| Compound | Symmetry | System | Method | Remark | Formation energy [eV] |
|---|---|---|---|---|---|
| ordered Hf0.8Ti0.2S0.4Se1.6 | P3m1 | neutral Se-site vacancy (V_{Se}) (site 3 of 8), 45-atom cell, from the pure elements | PBE+D3(BJ) | - | 3.58 |
| Pt3PdSi4 | Pm | neutral Si-site vacancy (V_{Si}) (site 1 of 4), 32-atom cell, from the pure elements | PET-OMat-S (machine-learned potential) | - | 1.03 |
| ScBC | P6_3/mmc | neutral B-site vacancy (V_{B}), 24-atom cell, from the pure elements | SevenNet-0 (machine-learned potential) | - | 1.24 |
| delafossite silver nickelate | R-3m | neutral O-site vacancy (V_{O}), 28-atom cell, from the pure elements | PBE | - | 1.68 |
| ordered Ge0.3Si0.7 | C2 | neutral Ge-on-Si antisite defect (Ge_{Si}) (site 3 of 4), 30-atom cell, Ge-rich | PET-OMat-S (machine-learned potential) | - | 0.04 |
| gallium phosphide | C2/m | neutral interstitial P (P_{i}), under -1% of biaxial strain in the (11-20) plane, 36-atom cell, Ga-rich | PBE | doubtful: it includes the strain energy of another functional's geometry | 4.04 |
| NaCl-type cesium iodide | - | neutral Cs-on-I antisite defect (Cs_{I}), 32-atom cell, Cs-rich | PBEsol+D3(BJ) | doubtful: it includes the strain energy of another functional's geometry | 1.29 |
| fergusonite lutetium tantalate | C2/c | neutral Ta-site vacancy (V_{Ta}), 24-atom cell, from the pure elements | PBE | - | 16.68 |